DFT results

r²SCAN run on TaMoN2 [P-6m2, hexagonal] finished: root-mean-square Fermi velocity = 4.98 10⁵ m/s, plasma frequency along a = 5.23 eV, plasma frequency along b = 5.23 eV, plasma frequency along c = 5.50 eV
r²SCAN run on DyNiSb2 [P4/nmm, tetragonal] finished: root-mean-square Fermi velocity = 5.18 10⁵ m/s, ratio of the highest to the lowest plasma frequency = 1.82
r²SCAN run on Cu3Ga5Al3 [I4mm, tetragonal] finished: root-mean-square Fermi velocity = 9.90 10⁵ m/s, plasma frequency along a = 7.86 eV, plasma frequency along b = 7.86 eV, plasma frequency along c = 4.43 eV
r²SCAN run on ThCoGe [Pnma] finished: root-mean-square Fermi velocity = 2.90 10⁵ m/s
r²SCAN run on Pd5SnGe2 [I4/mcm] finished: root-mean-square Fermi velocity = 6.25 10⁵ m/s, plasma frequency along a = 3.72 eV, plasma frequency along b = 3.72 eV, plasma frequency along c = 4.88 eV
r²SCAN run on WCoSn [F-43m, cubic] finished: root-mean-square Fermi velocity = 1.85 10⁵ m/s, plasma frequency along a = 2.91 eV, plasma frequency along b = 2.91 eV, plasma frequency along c = 2.91 eV
r²SCAN run on Ir4GeSi3 [Pm, monoclinic] finished: root-mean-square Fermi velocity = 4.79 10⁵ m/s, plasma frequency along a = 2.26 eV, plasma frequency along b = 6.31 eV, plasma frequency along c = 3.30 eV
r²SCAN run on Li2Ca3N6 [P63/mcm, hexagonal] finished: root-mean-square Fermi velocity = 3.89 10⁵ m/s
r²SCAN run on rock-salt SnP [Fm-3m] finished: root-mean-square Fermi velocity = 14.65 10⁵ m/s, plasma frequency along a = 8.87 eV, plasma frequency along b = 8.87 eV, plasma frequency along c = 8.87 eV
r²SCAN run on BiCdIn2O6 [R3] finished: root-mean-square Fermi velocity = 1.84 10⁵ m/s, plasma frequency along a = 1.35 eV, plasma frequency along b = 1.35 eV, plasma frequency along c = 1.40 eV